Task: estimate the RPBE on r2SCAN geometries result for the recoil ejection of SiI from the surface of slab of Si(100)-(2×1) with each dimer atom capped by one H and 5.1 caps per nm² subsequently exchanged for I (surface-normal impulse toward the vacuum on all of SiI, linked to the slab by 3 Si–Si bonds, its Si located 2.35 Å below the uppermost atom, 1.18 nm² cell at 0 K) (remark: the same calculation in r2SCAN missed its lab check on differences between elements' cohesive energies).
Answer: frozen-atom removal energy (to take neutral SiI far away with every atom frozen) 5.14 eV

Q: What does HSE06 on r2SCAN geometries give for the recoil ejection of Zn from the surface of bare amorphous InGaZnO4 (kick along the outward normal to the Zn atom, which has 3 Zn-O bonds to the surface and lies 1.55 Å below the highest atom, 1.16 nm² cell at 0 K) (remark: not checked against measurements; a learned potential made the glass)?
A: The frozen-atom removal energy (to take neutral Zn far away with every atom frozen) is 6.95 eV.

Q: What does r2SCAN meta-GGA give for the recoil ejection of N from the surface of unsupported monolayer h-BN (kick 50° from the outward normal at a random open azimuth to the outermost N, which has 3 N-B bonds to the surface, 4.06 nm² cell at 0 K) (remark: not checked against measurements)?
A: The frozen-atom removal energy (to take neutral N far away with every atom frozen) is 13.19 eV.

Task: estimate the r2SCAN+rVV10 on r2SCAN geometries result for the recoil ejection of TiF from the surface of initially adsorbate-free TiN(100) slab with F added at an areal density of 16.8 nm⁻² (TiF recoiling as a unit along the outward normal, bound to the surface by 5 Ti–N bonds, its Ti initially 1.80 Å below the uppermost atom, 0.71 nm² supercell at 0 K) (remark: not checked against measurements).
Answer: frozen-atom removal energy (to take neutral TiF far away with every atom frozen) 8.91 eV

Task: estimate the r2SCAN meta-GGA result for the recoil ejection of O from the surface of initially bare Al(110), then modified (added O: 6.7 per nm²) (kick along the outward normal to the O atom, which has 2 O-Al bonds to the surface and is outermost, 0.90 nm² cell at 0 K) (remark: this method missed its lab check on differences between elements' cohesive energies).
Answer: frozen-atom removal energy (to take neutral O far away with every atom frozen) 8.64 eV

Task: estimate the r2SCAN+rVV10 on r2SCAN geometries result for the recoil ejection of Si from the surface of bare NiSi(010), in the setting Pnma, whose b is the shortest axis (kick 25° from the outward normal at a random open azimuth to the Si atom, which has 4 Si-Ni and 1 Si-Si bonds to the surface and lies 0.01 Å below the highest atom, 1.13 nm² cell at 0 K) (remark: not checked against measurements).
Answer: frozen-atom removal energy (to take neutral Si far away with every atom frozen) 6.41 eV

Task: estimate the HSE06 on r2SCAN geometries result for the recoil ejection of F from the surface of fluorinated anatase TiO2(001), with 4.7 terminal F per nm² (kick along the outward normal to the F atom, which has 1 F-Ti bond to the surface and is outermost, 1.28 nm² cell at 0 K) (remark: not checked against measurements).
Answer: frozen-atom removal energy (to take neutral F far away with every atom frozen) 5.35 eV

Task: estimate the r2SCAN+rVV10 on r2SCAN geometries result for the recoil ejection of CuH from the surface of (111)-oriented copper with 1.5 × 10¹⁴ hydrogen atoms/cm² added to its bare surface (kick along the outward normal to the group CuH as a whole with ligands that it shared with its neighbours, which has 9 Cu-Cu and 2 H-Cu bonds to the surface and whose Cu lies 0.96 Å below the highest atom, 0.66 nm² cell at 0 K) (remark: the same calculation in r2SCAN missed its lab check on differences between elements' cohesive energies).
Answer: frozen-atom removal energy (to take neutral CuH far away with every atom frozen) 5.13 eV